DFT results

Q: What does rev-vdW-DF2 give for the reaction Al(CH3CH(CH2)CH3)2(EtCp)* → Al(CH3CH(CH2)CH3)(EtCp)* + CH3CH(CH2)CH3* on Al/Ni-terminated NiAl(110) (remark: this method puts whole depositions too far uphill)?
A: The reaction energy with each species adsorbed separately is -0.31 eV.

Task: estimate the RPBE ΔSCF on r2SCAN+rVV10 geometries result for a surface Ru atom (bonded to 9 Ru, and to O and C of the adsorbate; 1.2 Å below the adsorbate-free surface's top heavy atom; one of 3 alike) beside intact adsorbed tricarbonyl(1,3-cyclohexadiene)ruthenium on Ru(0001)-(2×2) with 0.25 ML of O in hcp sites (coverage 0.99 × 10¹⁴ cm⁻²) (remark: its lab check passed, but had no case like this).
Answer: ruthenium 3d5/2 electron binding energy below the Fermi level after calibration against a single experimental peak 279.84 eV and ΔEB(Ru 3d5/2) relative to the substrate line -0.15 eV

Task: estimate the r2SCAN+rVV10 result for a lone aluminum adatom at a B step on Al(111) whose edge has indium in every second site (remark: the adatom is metastable, as it's lower once it enters or rearranges the surface; the added element's arrangement is assumed).
Answer: dNN(Al) at the step foot 2.70 Å and Hirshfeld spin moment, absolute value, at the step's foot 0.00 μB

Task: estimate the DD-PBE0 on HSE06 geometries result for a La substitutional on Zr (La_Zr) in ordered Hf0.5Zr0.5O2 (Pc, No. 7) (polar orthorhombic phase, Hf and Zr in alternate (001) planes, charge 0, spin 1/2, about C1 symmetry, nucleus: O with 1 O at 2.08 Å, 2 Hf at 2.19 to 2.34 Å and 2 Zr at 2.21 to 2.27 Å, 2.08 Å from the atom with the most spin) (remark: a lower, rearranged state exists).
Answer: isotropic ¹⁷O hyperfine constant A_iso -68.6 MHz, axial component of the ¹⁷O hyperfine tensor, (A∥ − A_iso)/2 -64.9 MHz, ¹⁷O quadrupolar coupling constant CQ -6.34 MHz and spin-up minus spin-down electron count in the atom's Voronoi cell 0.397 electrons

Q: What does r²SCAN give for the Σ25 (430)[001] symmetric tilt grain boundary in fcc Rh (remark: this method missed its lab check)?
A: The grain boundary energy per unit area is 1.427 J m-2 and the area-normalized excess volume is 0.26 Å.

Task: estimate the transition-state theory on ωB97M-V//r2SCAN+rVV10 result for the reaction O-H* + HfCp2Me2 → O-Hf(C5H5)2Me* + CH4 (HfCp2Me2 = bis(cyclopentadienyl)dimethylhafnium) on β-phase Si3N4(0001) covered by 6.0 OH and 6.0 NH per nm² (at a gas pressure of 10 Pa, in a 1.50 nm² simulation cell) (remark: r2SCAN+rVV10 missed its lab check on sticking probabilities; the slab has a lower form).
Answer: Arrhenius activation energy referenced to the adsorbed state at 250 °C 0.53 eV, log10 of the first-order rate constant for reaction of the adsorbed species, in s⁻¹, at 250 °C 6.9, log10(k_−1/s⁻¹) for the reverse step at 250 °C -12.9 and log10 of the reaction probability at 250 °C -4.5

Q: What does r2SCAN+rVV10 give for tetragonal (P42/nmc) HfO2 co-doped with Gd on 6.25% and Si on 3.12% of the cation sites, with compensating vacancies on 1.56% of the O sites (relaxed lattice parameters and positions (zero stress), one Hf29Gd2SiO63 SQS, no configurational averaging) (remark: this method missed its lab check; the tetragonal cell is distorted, and is tetragonal only on average; the cell is held, and may deform if free; the atoms moved further after the cell was relaxed, which leaves some stress)?
A: The mean static k value at fixed strain is 33.7, the smallest principal static relative permittivity, strain-clamped is 22.3, the second-largest principal static permittivity at constant strain is 34.0 and the maximum principal value of the clamped static dielectric tensor (constant strain) is 44.7.

Q: What does GGA-PBEsol give for polar orthorhombic (Pca21) Hf0.5Zr0.5O2 with La on 12.5% of the cation sites and Ta on 12.5% of the cation sites (zero external stress, one special quasi-random Hf12Zr12La4Ta4O64 cell, domain-wall-free switching with interchange of the spacer and polar layers) (remark: not checked against measurements; the polar phase is strongly distorted; the saddle didn't fully converge)?
A: The polarization switching barrier is 17.0 meV per formula unit.

Task: estimate the HSE06 on r2SCAN geometries result for an O atom (bonded to 3 In; 2.74 Å from the defect) at interstitial H (charge -1; as H on metal; nearest metals In at 1.8 Å, In at 2.2 Å, In at 2.8 Å, In at 3.4 Å and In at 3.5 Å) in amorphous In2O3 (a-In2O3) (remark: such values missed their lab check; a learned potential made the glass; usually not the lowest form at this charge).
Answer: C_Q(¹⁷O) 5.70 MHz

Q: What does CCSD(T)//ωB97X-D3(BJ) give for the gas-phase dissociative electron attachment e⁻ + TaOF → TaO⁻ + F (remark: not checked against measurements)?
A: The thermochemical threshold Eth(0 K) is 4.98 eV.

Task: estimate the r2SCAN+rVV10 result for ZnEt2 adsorbed on bare monoclinic ZrO2(-111) (associative (non-dissociative) adsorption at 0.75 nm⁻²).
Answer: substrate deformation energy E_def,sub 0.28 eV, energy cost of distorting the adsorbate from its free geometry to its adsorbed geometry 0.50 eV, adsorbate-surface interaction energy relative to the deformed fragments -2.37 eV and nonlocal correlation contribution to the adsorption energy (dispersion) -0.59 eV

Q: What does HSE06-D3(BJ)//r2SCAN+rVV10 give for the reaction Al* + 3 F* + 2 Si(CH3)3(OCH3)(g) → Al vacancy + AlF(OCH3)2(g) + 2 SiF(CH3)3(g) at a top Al atom (originally bonded to 4 F and 2 O) on non-crystalline AlOF (on a reconstructed surface, cell area 1.39 nm²) (remark: r2SCAN+rVV10 missed its lab check on which materials etch; one site of one small amorphous model)?
A: The energy of the overall reaction per atom removed is 5.21 eV.

Task: estimate the r2SCAN+rVV10 result for rs-AlN with 8.33 cation% Ca and 8.33 cation% Hf (relaxed lattice parameters and positions (zero stress), one Al40Ca4Hf4N48 SQS, no configurational averaging) (remark: this method missed its lab check).
Answer: energy referenced to the wurtzite polymorph 272.4 meV per formula unit

Q: What does HSE give for Si interstitial migration in aluminum nitride (path: the lowest for long-range travel within one plane, charge +4) (remark: depends on the cell's size; a rival form or path lies close; not checked against measurements)?
A: The lowest eigenvalue of the saddle-point elastic dipole tensor relative to the orientation-averaged ground state (positive for lattice expansion) is 7.0 eV, the middle principal value of the elastic dipole difference between the transition state and the orientational average of the ground state, positive for expansion is 7.8 eV and the maximum eigenvalue of the elastic dipole difference P_saddle − ⟨Pgs⟩, with ⟨ ⟩ the average over orientations (positive = expansive) is 16.5 eV.

Task: estimate the r2SCAN+rVV10 result for Lu-doped zinc-blende Al0.67Sc0.33N (8.33% of cations replaced) (relaxed lattice parameters and positions (zero stress), one Al28Sc16Lu4N48 SQS, no configurational averaging) (remark: not checked against measurements).
Answer: energy referenced to the wurtzite polymorph 130.3 meV per formula unit

Q: What does r²SCAN give for an Al substitutional on La (Al_La) in A-lanthanum oxide (charge 0, C3 but nearly C3v symmetry)?
A: The ⟨d(Al–O)⟩ over 4 O neighbors of the defect Al is 1.800 Å and the net spin magnetic moment is 0 μB.

Task: estimate the r2SCAN+rVV10//rev-vdW-DF2 result for CNH2 adsorbed on Si-terminated IrSi(011) (axes b < a < c) (remark: the same calculation in rev-vdW-DF2 missed its lab check).
Answer: formation energy w.r.t. CH4(g) + NH3(g) + H2(g) 1.60 eV

Task: estimate the transition-state theory with Eckart tunneling on PW6B95-D3(BJ)//ωB97X-D3(BJ) result for the gas-phase protolysis MoCl4 + HN(CH3)2 → Mo(N(CH3)2)Cl3 + HCl (remark: the same calculation in ωB97M-V missed its lab check on rates).
Answer: log₁₀ of the rate coefficient in cm³ molecule⁻¹ s⁻¹ at 100 °C in the high-pressure limit -19.2, log₁₀ of the rate coefficient in cm³ molecule⁻¹ s⁻¹ at 200 °C in the high-pressure limit -18.1, log₁₀ of the rate coefficient in cm³ molecule⁻¹ s⁻¹ at 300 °C in the high-pressure limit -17.3 and log₁₀ of the rate coefficient in cm³ molecule⁻¹ s⁻¹ at 400 °C in the high-pressure limit -16.7

Q: What does RPBE//rev-vdW-DF2 give for the reaction Mo(PhEt)2* + O* → Mo(PhEt)* + cyclo[C(CH2CH3)(O)CHCHCHCHCH]* on Mo(110) precovered with 4.6 O per nm² (1.75 nm² cell, PhEt: ethylbenzene) (remark: only an estimate, as no saddle converged)?
A: The activation barrier with respect to the separately adsorbed reactants is 1.35 eV.

Q: What does binary-encounter-Bethe (BEB) theory on Hartree-Fock orbitals with an ωB97M-V threshold give for gaseous AsO(OH) (name: hydroxooxoarsenic) (remark: not checked against measurements)?
A: The total EI cross section (12 eV) is 0.107 Å², the total EI cross section (15 eV) is 0.576 Å², the total EI cross section (20 eV) is 1.79 Å², the total EI cross section (30 eV) is 3.76 Å², the total EI cross section (50 eV) is 5.57 Å² and the total EI cross section (70 eV) is 6.13 Å².

Q: What does GGA-PBEsol give for the band of the twist of SiH2 bonded to Ge and Si (mixed with the rock of SiH3 bonded to Si; one mode per cell) at the reacting site after the step Si2H6(g) → Si2H5* + H* (at two bonded surface atoms (bare Ge and bare Ge)) on otherwise H-passivated (110) surface of Si (cell area 1.3 nm²) (remark: not checked against measurements; the product may have lower forms)?
A: The IR band intensity per simulation cell (electric field along the surface normal) is 1.4 km/mol.

Q: What does PW6B95-D3(BJ)//ωB97X-D3(BJ) give for the gas-phase silylation Ir(acac)(CO)2 + SiH4 → Ir(SiH3)(CO)2 + Hacac (Hacac: acetylacetone (enol), acac: acetylacetonate) (remark: not checked against measurements)?
A: The ΔrH(298 K) is 124.7 kJ mol⁻¹.

Q: What does HSE give for a substitutional Y_Hf defect in an o-Hf0.5Zr0.5O2 stack with TiN(111) contacts on both sides and 5.6×10¹⁴ cm⁻² of additional O (interface 1, 2.9 Å from the electrode's outer plane, site bound to 7 O, 6.3×10¹³ /cm²) (remark: one site in one model; run without spin; only its sign was checked against measurements)?
A: The electron barrier shift (positive for an increase in effective work function) is 0.15 eV.

Task: estimate the r2SCAN on r2SCAN+rVV10 geometries result for an O atom (bonded to H and O, and to Ru of the surface) of intact adsorbed H2O2 on bare RuAl(110) (coverage 1.00 per nm²) (remark: at best metastable, as a reacted form is lower).
Answer: ground-state q_Bader(O) -0.70 e, final-state Bader charge of O, including the core-hole charge -0.57 e and ΔN_Bader of the adsorbate (core-hole state minus ground state, overestimates charge transfer) 0.78